DFT results

| formula | system | functional | work function [eV] |
|---|---|---|---|
| PdNi₄ | (100)-oriented film, around 7 Å thick, {211} surface in the parent cubic setting, substitutional Pt on the outermost Ni sites | PBEsol+SOC | 5.4 |